First-principles data

tetragonal Cs<sub>4</sub>BaCaH<sub>8</sub> (P4/nmm) by r2SCAN -> calculated energy gap 1.59 eV
trigonal Zr<sub>2</sub>CS<sub>2</sub> (P-3m1) by r2SCAN -> crystallographic density D<sub>x</sub> 4.48 g cm⁻³, formation energy ΔE<sub>cp</sub> relative to the most competing phases 179 meV atom⁻¹, E<sub>coh</sub> 6.36 eV per atom, N(E<sub>F</sub>) 0.16 per eV per atom
triclinic CdAl<sub>3</sub>PbAs<sub>5</sub> (P1) by DD-r2SCANH with spin-orbit coupling -> energy by which the lowest direct gap exceeds the band gap with the DD-r2SCANH functional 0.00 eV
NaAcTe2 (R-3m) by r2SCAN+rVV10 -> mean atomic volume 36.3 A^3/atom
tetragonal MgCd<sub>4</sub>O<sub>5</sub> (I-4) by HSE06 -> total magnetic moment per atom 0.00 μB per atom
epsilon-Bi<sub>2</sub>O<sub>3</sub> by a learned potential, on slabs that it relaxed and DFT didn't -> area-weighted surface energy of the Wulff shape (MLIP-relaxed slabs, no DFT relaxation) 0.43 J/m², fractional contribution of the dominant facet family to the Wulff surface area, using MLFF-relaxed rather than DFT-relaxed slabs 53 %, equilibrium crystal shape (ECS) flatness (slabs relaxed by ML potential, not DFT) 1.8, Wulff shape elongation (MLIP-relaxed slabs, no DFT relaxation) 1.32, sphericity of the equilibrium crystal shape from slabs relaxed with a machine-learning potential rather than DFT 0.83
orthorhombic TaCu<sub>3</sub>Po<sub>3</sub>Se (Pma2) by r2SCAN -> shear modulus G 21 GPa, E 52 GPa
orthorhombic KTiTaO<sub>5</sub> (Pnma) by r2SCAN -> formation energy -3.04 eV per atom